Computed values

crystal  space group  method  result
MgCdAgInS₄  #8  r2SCAN  mean nearest-neighbour (NN) distance of magnesium for a coordination number of 4 2.455 angstrom; mean nearest-neighbour (NN) distance of cadmium for a coordination number of 4 2.547 angstrom
Mg₂ZnHgSe₂Te₂  #38  PBEsol  mean nearest-neighbour (NN) distance of magnesium for a coordination number of 4 2.674 angstrom
Mg₂Hg₂STe₃  #6  PBEsol  mean nearest-neighbour (NN) distance of magnesium for a coordination number of 4 2.705 angstrom; mean nearest-neighbour (NN) distance of mercury for a coordination number of 4 2.763 angstrom
MgBe3C4N8  I222  PBEsol  mean nearest-neighbour (NN) distance of magnesium for a coordination number of 4 2.085 angstrom